{"compound": "am-InGaZnO4", "system": "O atom (neighbours Ga at 1.87 Å (which has 4 O), In at 2.16 Å (5 O), Zn at 2.26 Å (5 O), In at 2.34 Å (5 O); 2.39 Å from the defect) at an O vacancy (charge +2; the missing O was bonded to 3 In and 1 Zn; nearest metals Zn at 1.7 Å, In at 2.2 Å, In at 2.3 Å, Ga at 3.1 Å and Ga at 3.3 Å), 1 eV broadening, energy scale calibrated to ZnO's measured peak", "method": "r2SCAN with a full core hole", "remark": "such values missed their lab check; a learned potential made the glass; includes a lasting rearrangement of the glass", "onset energy of the oxygen K-edge NEXAFS spectrum at the 0.25 Mb level [eV]": 531.73, "centroid energy of the O K-edge absorption spectrum between 528 and 548 eV [eV]": 537.96, "O K-edge NEXAFS peak position (1st of 2) [eV]": 533.5, "O K-edge absorption peak energy (2nd of 2 peaks) [eV]": 537.1}
{"compound": "CO(ads) on a-Al2O3, OH site density 7.2 /nm²", "system": "coverage 0.90 per nm², intact", "method": "RPA@PBEsol//r2SCAN+rVV10", "remark": "not checked against measurements; one small patch, and a learned potential made the glass; the surface is metastable, as it has a lower form", "electronic adsorption energy ΔE_ads, exothermic negative [eV]": -0.17}
{"compound": "wurtzite GaN", "system": "complex of an interstitial hydrogen atom and a gallium vacancy defect, net spin 2 μB at charge 0 and 1 μB at charge -1", "method": "r²SCAN", "remark": "the spin is unsure; from an extrapolated curve; such barriers missed their lab check, and real ones can be far lower", "electron capture barrier Eb (classical, CCD, initial charge state q = 0) [eV]": 1.21, "height of the crossing point above the initial-state minimum in the configuration coordinate diagram, hole capture at q = -1 [eV]": 0.20}
{"compound": "Ru(tmm) adsorbed on Ru(10-11)", "system": "tmm: trimethylenemethane", "method": "rev-vdW-DF2", "shortest Ru(adsorbate)–Ru(surface) bond length [angstrom]": 2.35, "shortest adsorbate-to-substrate C–Ru bond distance [angstrom]": 2.20, "intra-adsorbate Ru–C bond length [angstrom]": 2.09, "longest C–C bond in the adsorbed species [angstrom]": 1.47}